First-principles data

Formula; Symmetry; Method; K_0 [GPa]
MgAs2O6; P-31m; DFT (LDA); 155
YNiHgSi2; I-4m2; DFT-PBEsol; 121
TaPd; P4/mmm; SevenNet-l3i5 (machine-learned potential); 206
Ca2PdZn2; Immm; PET-OMat-S (machine-learned potential); 49
Sc2NiAl; Pmm2; DFT-HSE06; 80
Hg6SSe2Te3; P3m1; PET-OMAD-S (machine-learned potential); 45
HfAuAl; F-43m; DFT (LDA); 144
NbPt2Ge3; Pm; PET-OMat-S (machine-learned potential); 112
Cu2SiS2Se; Imm2; DFT-PBEsol; 87
SrGeBr6; Fm-3m; PET-MAD-S 1.6 (machine-learned potential); 21
HfTiIn; P4/nmm; PET-OMat-S (machine-learned potential); 87
In2Al3AsBi4; R3m; PET-OMAD-S (machine-learned potential); 41
Na4Be4As3P; Imm2; PET-MAD-S 1.6+D3(BJ) (machine-learned potential); 48
CsYCdBr6; P312; DFT (LDA); 11
MgScNi; I4mm; PET-OMat-S (machine-learned potential); 61
Mo2TaNbC4; Pmmm; DFT-PBEsol; 342